First-principles data

Calculations on Zn7S3TeSe3 (space group No. 8) with HSE06 (remark: doubtful: it includes the strain energy of another functional's geometry) yield a formation energy referenced to the Imm2 phases of Zn7S3Te4 and Zn7S3Se4 of 5.941 meV atom⁻¹.